Simulation summary

Task: estimate the r2SCAN0 result for Hf$_2$SnSSe$_5$ (P3m1) ((0001) in-plane biaxial strain of +1%).
Answer: calculated energy gap 2.06 eV

Q: What does r2SCAN+rVV10 give for SnTiMoSe$_6$ (P3m1) (at the lattice parameters of SnZrMoSe$_6$)?
A: The ⟨d$_{NN}$⟩ is 2.619 angstrom and the average Ti-site bond length (6 nearest neighbors) is 2.583 angstrom.

Q: What does PET-OMAD-S (machine-learned potential) give for CsAgCdS$_2$ (P2/c)?
A: The cell volume per atom is 27.3 Å³/atom.

Q: What does DFT-r2SCAN give for Nb$_2$V$_2$C$_3$N (R$\bar{3}$m)?
A: The E$_{form}$ is -0.72 eV/atom.